hydroxylated low-quartz SiO2(0001) with 9.7 geminal Si-OH per nm², etch step (*O)2Si(OH)2 + HF(g) + H2O(g) → (*O)SiF(OH)2 + *OH + H2O(g) (HF breaking the Si-O back bond, with H2O as the proton's relay), 1.44 nm² cell by ωB97M-V//r²SCAN+rVV10 (remark: r2SCAN+rVV10 missed its lab check on barriers; a better way to the gas may need less) → overall barrier (largest rise from any state to a later one, desorption included) 1.43 eV